Formula, Case, Functional, Remark, Result
Si, "Pt on a lattice site paired with the H interstitial, net magnetization 1 μB (q = 0), 0 μB (q = -1)", DD-r2SCAN, "the spin is unsure; other motions may carry the capture; such barriers missed their lab check, and real ones can be far lower", "non-radiative electron-capture barrier by Marcus theory, starting from charge state 0 0.18 eV"
baddeleyite-type HfO2, "C interstitial, net spin moment: 1 μB for charge -3, 0 μB for charge -4, metastable defect configuration for charge -3", DD-r2SCAN, "one charge is never the lowest (negative U); the same atoms are lower as another defect; an unsure charge correction; the host also self-traps holes; such barriers missed their lab check, and real ones can be far lower", Marcus barrier for hole capture in charge state -4 1.83 eV
GaN, "Li substituting for Ga paired with the H interstitial, net magnetization 2 μB (q = +1), 1 μB (q = 0)", HISS, "such barriers missed their lab check, and real ones can be far lower", "non-radiative electron-capture barrier by Marcus theory, starting from charge state +1 2.44 eV; classical barrier to hole trapping by the defect in charge state 0, from configuration-coordinate curves 0.03 eV; Marcus barrier for hole capture in charge state 0 0.04 eV"